Calculated properties

| formula | case | functional | remark | result |
|---|---|---|---|---|
| Cl/Si0.5Ge0.5(100)-(2×1) at a coverage of one Cl on each dimer atom | etch step (*Si)GeCl3 → *SiCl + GeCl2(g) (GeCl2 leaving; once the site has reacted with 2 Cl2), at the Ge that starts bonded to Cl at 2.18, Cl at 2.18, Cl at 2.20, Cl at 2.77 and Si at 2.53 Å, whose 2.18 Å bond breaks, whose 2.53 Å bond breaks, 1.22 nm² cell | r2SCAN+rVV10 | not checked against measurements; includes the strain of a crowded layer; may include the relief of strain in an etched pit; one random arrangement of the alloy; other bonds change too | reaction energy to the adsorbed products, before desorption -0.56 eV |
| the reaction CH2C(O)O* → CHC(O)O* + H* on Pt(111) | - | RPBE//rev-vdW-DF2 | not checked against measurements | surface reaction energy ΔE, each adsorbate in its own cell -0.21 eV |
| loss of one Br atom from adsorbed Hf(NH3)Br2 to the Hf/N-terminated HfN(100) surface, leaving Hf(NH3)Br* and Br* | - | RPBE//rev-vdW-DF2 | this method puts whole depositions too far uphill | surface reaction energy ΔE, each adsorbate in its own cell 0.44 eV |
| reaction Al(CH3CH(CH2)CH3)2(Me-amd)* → Al(CH3CH(CH2)CH3)(Me-amd)* + CH3CH(CH2)CH3* on Al-terminated NiAl(100) | Me-amd: N,N'-dimethylacetamidinate | optB88-vdW//rev-vdW-DF2 | this method puts whole depositions too far uphill | surface reaction energy ΔE, each adsorbate in its own cell -0.88 eV |